Simulation summary

[DFT (r2SCAN)] TiTa₂NbAl₁₂ (Pmmm), neutral antisite Al on the Ta sublattice, 32-atom simulation cell: D(E) averaged from about 0.4 eV below to about 0.4 eV above EF = 0.274 states/eV per atom
[DFT (PBEsol)] Fe₃Pt, (111) thin film, ~9 Å thick, outermost Fe replaced by Ni: D(E) averaged from about 0.2 eV below to about 0.2 eV above EF = 0.984 states/eV per atom, spin polarization ratio near the Fermi energy = -72.24 %, maximum site-projected spin moment = 2.915 μ_B
[PBE+D3(BJ)] YTaBr₂Cl₆ (P1) (remark: doubtful): hole effective mass mh* harmonically averaged over directions = 2.358 m0
[DFT (PBE)] Si₃Ge₂Sn (1 0 0) (Imm2), 8.1 Å thick hydrogen-passivated film: surface energy γ relative to the bulk crystal and gas-phase H₂ = 0.216 J m⁻²
[DFT (r2SCAN)] KNbO3 (P4mm), Sr substituting for K, 1 in 8: lattice parameter a = 4.000 Å, lattice parameter c = 4.000 Å, average distance from the impurity site to the 12 nearest atoms = 2.779 Å, per-atom volume change ΔV/V0 = -1.371 %
[DFT (PBEsol)] GeSc2Te4 (I-4m2), (100) surface, 5.8 Å film: E_surf = 0.27 J m⁻²
[DFT (PBE)] zinc-blende AlP (F-43m), neutral Al vacancy, 32-atom cell, P-rich (remark: doubtful: it includes the strain energy of another functional's geometry): E_f = 3.79 eV
[r2SCAN+SOC] NaCu2 (Fd-3m), La substituting for Na, 1 in 8 (remark: doubtful: it includes the strain energy of another functional's geometry): ΔE_sub = -0.76 eV
[DFT (PBE)] cubic ZrOS: lattice parameter a = 5.745 Å [measured: a = 5.7 Å (cubic)]
[DFT (PBEsol)] R8 Ge: D(E) averaged from about 0.2 eV below to about 0.2 eV above EF = 0.143 states/eV per atom
[HSE06@PBE] ordered Sn₀.₅Si₀.₅O₂ (1 0 0) (Pmn2₁), 5.9 Å slab: calculated band-gap energy = 3.11 eV
[WC] GeSiCSn (11-20) (R3m), 5.6 Å slab: WF = 4.75 eV
[DFT (PBE)] zinc-blende BP (1 1 0), 6.4 Å slab: VBM depth below vacuum = 5.76 eV
[PBE+D3(BJ)] TiMo₂VTe₈ (Pm), freestanding sheet, 2 layers thick: mean nearest-neighbour distance = 2.713 Å, distance between the outermost atomic planes = 23.59 Å, avg. interlayer spacing = 13.02 Å
[DFT (PBE)] RhCo (R-3m), (10-10) surface, 6.1 Å film: net magnetic moment μ = 1.35 Bohr magnetons per atom
[DFT (PBEsol)] ordered PtGe₀.₅Si₀.₅ (1 0 0) (Pmma), 9.8 Å slab: D(E) averaged from about 0.2 eV below to about 0.2 eV above EF = 0.192 states/eV per atom
[DFT (r2SCAN)] ordered LaAl₁.₅In₀.₅ (Pmm2), substitutional Hg on the Al site (next to 3 Al), 1 of 12 replaced (remark: doubtful: it includes the strain energy of another functional's geometry): ΔE_sub = -0.06 eV
[MACE-MPA-0 (machine-learned potential)] Li₁₁Mg (P-6m2), neutral missing Li atom (site 3 of 6), lithium-rich, 48 atoms/cell: E_f = 0.59 eV
[EAM (force field)] Cu₇Ni₅Al₄ (P-43m): G_VRH = 28.69 GPa, Hill Young's modulus EH = 78.96 GPa, Γ-point frequency of the computational cell's topmost phonon branch = 308.3 1/cm, energy of mixing ΔE_mix (reference states: Cu₃Al and Ni₃Al, both in space group Fm-3m) = 13.95 meV/atom
[PET-MAD-S 1.6 (machine-learned potential)] In₅NAs₄ (R3m): bulk modulus K = 62 GPa
[PBE+D3(BJ)] ZrSnS₂Se₂ (Pm), neutral O at an interstitial site, 24-atom supercell, elemental reference states: E_f = -2.02 eV
[DFT (PBEsol)] ordered W₀.₄Mo₀.₆ (1 0 0) (C2/m), 6.4 Å slab: E_surf = 3.53 J m⁻²
[DFT (PBE)] Si3CGe2 (P3m1), neutral F interstitial, 24-atom cell: D(E) averaged from about 0.4 eV below to about 0.4 eV above EF = 0.186 states/eV per atom
[rVV10] PdTaNbSe₆ (Cm), substitutional P on the Se site (site 1 of 6), 1 of 30 replaced: lattice parameter a = 12.66 Å, b = 3.417 Å, lattice parameter c = 10.66 Å, average distance from the impurity site to the 3 nearest atoms = 2.544 Å, per-atom volume change ΔV/V0 = -0.141 %